Simulation summary

Within r²SCAN+rVV10, Pb2Se5 (P2_12_12) is found to have a net magnetization of 0.00 μB per atom.
Sc8AsSe7 (Fm-3m) was studied in DFT-r2SCAN, where its density ρ equals 5.02 g/cm3, its E_compound − E_competing phases equals 18 meV atom⁻¹, its E_coh equals 5.10 eV per atom and its DOS at EF equals 0.56 per eV per atom.
Hf3Ge (P4_2/n) was studied in DFT-r2SCAN, where its modulus of rigidity equals 68 GPa and its Young's modulus equals 174 GPa.
Within r²SCAN+rVV10, Li7MgCu4Ge3Si (R3m) is found to have an E_f of -0.29 eV per atom.